Within DFT (r2SCAN), intermetallic La2Rh3PdGa4 (#21) is found to have an electronic DOS in a window of about ±0.4 eV centered on the Fermi energy of 0.594 states/eV per atom.
Within DFT (r2SCAN), the yttrium tin silicide Y2Sn3Si (#20) is found to have an electronic DOS in a window of about ±0.4 eV centered on the Fermi energy of 0.414 states/eV per atom.
Within DFT (r2SCAN), a neutral Zn-on-Sc antisite in LaScZn4 (F-43m) (24-atom cell) is found to have an electronic DOS in a window of about ±0.4 eV centered on the Fermi energy of 0.588 states/eV per atom.
The point defect Pb_Si in γ-pentaniobium trisilicide (substituted fraction x = 1/12) was studied in HSE12s (remark: doubtful: the average over energy may be far from the value at the Fermi level itself, and can even change the other way), where its electronic DOS in a window of about ±0.4 eV centered on the Fermi energy equals 0.439 states/eV per atom.
Within DFT (r2SCAN), the lanthanum yttrium scandium telluride La3Y2ScTe6 (#12) is found to have an electronic DOS in a window of about ±0.4 eV centered on the Fermi energy of 0.666 states/eV per atom.
The point defect Fe_Mn in B2 NiMn (substituted fraction x = 1/16) was studied in r2SCAN+rVV10, where its electronic DOS in a window of about ±0.4 eV centered on the Fermi energy equals 0.580 states/eV per atom, its DOS spin polarization near EF equals -47.03 %, its total magnetic moment per cell equals 75.23 Bohr magnetons and its largest local magnetic moment (spin contribution) equals 3.851 Bohr magnetons.
A neutral Au-on-In antisite (site 4 of 4) in Au5Ag3In6Sn2 (Pmm2) (32-atom cell) was studied in DFT (PBEsol), where its electronic DOS in a window of about ±0.4 eV centered on the Fermi energy equals 0.331 states/eV per atom.
Within r2SCAN+SOC, the neutral point defect N_i in intermetallic RhPt4Al5 (#83) (30-atom supercell) is found to have an electronic DOS in a window of about ±0.4 eV centered on the Fermi energy of 0.277 states/eV per atom.
Within hybrid DFT (HSE06), a neutral Pt vacancy in BaPt4In (F-43m) (24-atom cell) is found to have an electronic DOS in a window of about ±0.4 eV centered on the Fermi energy of 0.327 states/eV per atom.
Within DFT (PBEsol), the neutral point defect Te_Ge in La4GePTe2 (#10) (32-atom supercell) is found to have an electronic DOS in a window of about ±0.4 eV centered on the Fermi energy of 0.391 states/eV per atom.
Ge substituting for Ga (site 1 of 2) in Mn5ZnGa4 (P4/mmm) (25% Ge) was studied in DFT (LDA), where its electronic DOS in a window of about ±0.4 eV centered on the Fermi energy equals 0.703 states/eV per atom, its DOS spin polarization near EF equals -30.16 %, its total magnetic moment per cell equals 11.38 Bohr magnetons and its largest local magnetic moment (spin contribution) equals 2.365 Bohr magnetons.
Within hybrid DFT (HSE06), the point defect Ga_Si (6-fold site) in zirconium silicide Zr10Si7 (#162) (substituted fraction x = 1/21) is found to have an electronic DOS in a window of about ±0.4 eV centered on the Fermi energy of 0.468 states/eV per atom.
Within HISS, Y6BSe3S2 (#12) is found to have an electronic DOS in a window of about ±0.4 eV centered on the Fermi energy of 0.291 states/eV per atom.
Within HISS, the neutral point defect V_Ti in scandium titanium nitride Sc3TiN4 (#65) (32-atom supercell) is found to have an electronic DOS in a window of about ±0.4 eV centered on the Fermi energy of 0.000 states/eV per atom.
Sc substituting for Au in beta-Ti3Au (Pm-3n) (1 in 8) was studied in DFT (r2SCAN), where its electronic DOS in a window of about ±0.4 eV centered on the Fermi energy equals 1.128 states/eV per atom.
Within SCAN+rVV10, Zn substituting for Co in BaCo2Ge2 (I4/mmm) (10% Zn) is found to have an electronic DOS in a window of about ±0.4 eV centered on the Fermi energy of 0.591 states/eV per atom.